interstitial H in amorphous In-Sn-Zn-O with an In:Sn:Zn atomic ratio of 4:1:1, model 6 (150 atoms/cell) / DD-PBE0 + transition-state theory with r2SCAN prefactors (remark: a learned potential made the glass; the activation energy is too high, to judge by measurements on In-Ga-Zn oxides) / log10 of the defect's diffusivity in cm²/s (charge +1, at 100 °C): -20.0 / log10 of the defect's diffusivity in cm²/s (charge +1, at 200 °C): -16.1 / log10 of the defect's diffusivity in cm²/s (charge +1, at 300 °C): -13.5 / log10 of the defect's diffusivity in cm²/s (charge +1, at 400 °C): -11.6
O vacancy in amorphous In–Ga–Zn–O with a cation ratio In:Ga:Zn of 1:3:2, model 1 (168 atoms/cell) / HSE06 + transition-state theory with r2SCAN prefactors (remark: a learned potential made the glass; not checked against measurements; corrected for the glass's own relaxation) / log10 of the defect's diffusivity in cm²/s (at 100 °C, Fermi level at the conduction band minimum, with trapping at charge 0): -22.5 / log10 of the defect's diffusivity in cm²/s (at 200 °C, Fermi level at the conduction band minimum, with trapping at charge 0): -18.1 / log10 of the defect's diffusivity in cm²/s (at 300 °C, Fermi level at the conduction band minimum, with trapping at charge 0): -15.2 / log10 of the defect's diffusivity in cm²/s (at 400 °C, Fermi level at the conduction band minimum, with trapping at charge 0): -13.2
an O vacancy in amorphous InGaZnO4 of low density (5.24 g/cm³), 168-atom sample no. 3 / DD-PBE0 + transition-state theory with r2SCAN prefactors (remark: a learned potential made the glass; not checked against measurements; corrected for the glass's own relaxation) / log10 of the defect's diffusivity in cm²/s (charge +2, at 100 °C): -22.7 / log10 of the defect's diffusivity in cm²/s (charge +2, at 200 °C): -17.9 / log10 of the defect's diffusivity in cm²/s (charge +2, at 300 °C): -14.8 / log10 of the defect's diffusivity in cm²/s (charge +2, at 400 °C): -12.7
interstitial H in amorphous In-Ge oxide (In:Ge = 5:1), 155-atom sample no. 3 / HISS + transition-state theory with r2SCAN prefactors (remark: a learned potential made the glass; the activation energy is too high, to judge by measurements on In-Ga-Zn oxides) / log10 of the defect's diffusivity in cm²/s (charge +1, at 100 °C): -18.3 / log10 of the defect's diffusivity in cm²/s (charge +1, at 200 °C): -14.7 / log10 of the defect's diffusivity in cm²/s (charge +1, at 300 °C): -12.4 / log10 of the defect's diffusivity in cm²/s (charge +1, at 400 °C): -10.7
amorphous indium silicon oxide (In:Si = 5:1 in atomic ratio) with interstitial hydrogen, mean over samples / r2SCAN + transition-state theory (remark: a learned potential made the glass; the activation energy is too high, to judge by measurements on In-Ga-Zn oxides) / log10 of the defect's diffusivity in cm²/s (charge +1, at 100 °C): -19.0 / log10 of the defect's diffusivity in cm²/s (charge +1, at 200 °C): -15.3 / log10 of the defect's diffusivity in cm²/s (charge +1, at 300 °C): -12.9 / log10 of the defect's diffusivity in cm²/s (charge +1, at 400 °C): -11.2
interstitial H in amorphous In2O3 (in cells of 150 atoms), model 4 (150 atoms/cell) / r2SCAN + transition-state theory (remark: a learned potential made the glass; the activation energy is too high, to judge by measurements on In-Ga-Zn oxides) / log10 of the defect's diffusivity in cm²/s (charge +1, at 100 °C): -17.4 / log10 of the defect's diffusivity in cm²/s (charge +1, at 200 °C): -14.1 / log10 of the defect's diffusivity in cm²/s (charge +1, at 300 °C): -11.9 / log10 of the defect's diffusivity in cm²/s (charge +1, at 400 °C): -10.4
interstitial H in amorphous In-W-Zn oxide (In:W:Zn = 3:1:2), 155-atom sample no. 6 / DD-PBE0 + transition-state theory with r2SCAN prefactors (remark: a learned potential made the glass; the activation energy is too high, to judge by measurements on In-Ga-Zn oxides) / log10 of the defect's diffusivity in cm²/s (at 100 °C, Fermi level at the conduction band minimum, with trapping at charge -1): -34.3 / log10 of the defect's diffusivity in cm²/s (at 200 °C, Fermi level at the conduction band minimum, with trapping at charge -1): -27.2 / log10 of the defect's diffusivity in cm²/s (at 300 °C, Fermi level at the conduction band minimum, with trapping at charge -1): -22.5 / log10 of the defect's diffusivity in cm²/s (at 400 °C, Fermi level at the conduction band minimum, with trapping at charge -1): -19.2
amorphous indium gallium oxide (In:Ga = 1:1 in atomic ratio) with interstitial hydrogen, model 7 (180 atoms/cell) / r2SCAN + transition-state theory (remark: a learned potential made the glass; the activation energy is too high, to judge by measurements) / log10 of the defect's diffusivity in cm²/s (charge +1, at 100 °C): -21.7 / log10 of the defect's diffusivity in cm²/s (charge +1, at 200 °C): -17.3 / log10 of the defect's diffusivity in cm²/s (charge +1, at 300 °C): -14.4